Calculated properties

Crystal & System & Functional & Remark & ⁷¹Ga quadrupolar coupling constant C_Q [MHz] \\
\hline
amorphous indium gallium oxide with an atomic In:Ga ratio of 1:1 & Ga atom (bonded to 4 O; 3.72 Å from the defect) at an O vacancy holding one H (charge +1; as H on metal; the missing O was bonded to 1 In and 2 Ga; nearest metals Ga at 1.9 Å, Ga at 1.9 Å, In at 2.4 Å, In at 3.4 Å and Ga at 3.5 Å) & LAK on r2SCAN geometries & such values missed their lab check; a learned potential made the glass & 6.7 \\